First-principles data

## ordered Sn0.5Si1.5GeC in Pm, monoclinic, +3.6% shear strain between [001] and [010]
PBEsol results
remark: doubtful: the k-mesh, or the interpolation on it, may be too coarse
density of states within about 0.2 eV of the Fermi level: 0.246 states/eV per atom